compound	symmetry	theory	result	experiment
ZrFe15Pt40	P1	r2SCAN	ΔH_f -0.28 eV per atom	-
HfTaC2	R-3m	r2SCAN	mass density 13.57 g/cm3; decomposition energy (negative if stable) -15 meV/atom; electronic DOS g(E_F) 0.27 per eV per atom	Ta0.5Hf0.5C (alloy, rock salt, Fm-3m): density 13.6 g/cm³ (X-ray diffraction)